Simulation summary

Calculations on Zn2SSe (P3m1) with PBE yield a formation enthalpy of -0.7 eV atom⁻¹. Calculations on TiSiC2 (P3m1) with LDA yield a formation enthalpy of -0.1 eV atom⁻¹. With PBE, we obtain for IrPt2NiSi4 (Pm) (remark: doubtful: it includes the strain energy of another functional's geometry) a formation enthalpy of -0.6 eV atom⁻¹. Calculations on MgP2TiSe6 (C2) with PBE+D3(BJ) (remark: not the ground state) yield a formation enthalpy of -0.5 eV atom⁻¹. Calculations on Li4Y3GaSe8 (R3m) with PBEsol (remark: doubtful: it includes the strain energy of another functional's geometry) yield a formation enthalpy of -1.2 eV atom⁻¹. With PBEsol, we obtain for Ag3In3BiSb (Pmm2) a formation enthalpy of 0.1 eV atom⁻¹. With MACE-MPA-0 (machine-learned potential), we obtain for LaIn2BO6 (R32) a formation enthalpy of -2.1 eV atom⁻¹. Calculations on VTaGe4 (Pmc2_1) with PET-OMat-S (machine-learned potential) yield a formation enthalpy of -0.1 eV atom⁻¹.